Calculated properties

Task: estimate the rev-vdW-DF2 result for Ru(CO)3_ads on ruthenium (0001) (remark: this method missed its lab check).
Answer: formation energy taking Ru(s), CH4(g), H2O(g) and H2(g) as the reference states 3.63 eV

Q: What does optB88-vdW//rev-vdW-DF2 give for CH3NC(CH3)NCH adsorbed on the Al/Ni-terminated NiAl(110) surface (remark: the same calculation in rev-vdW-DF2 missed its lab check)?
A: The energy of formation from CH4(g), NH3(g) and H2(g) is 4.21 eV.